Calculated properties

crystal; symmetry; method; elastic constant C44 [GPa]; elastic constant C55 [GPa]; elastic constant C66 [GPa]
CaCuScSeTe2; Cmcm, orthorhombic; r2SCAN meta-GGA; 20.3; 24.5; 37.3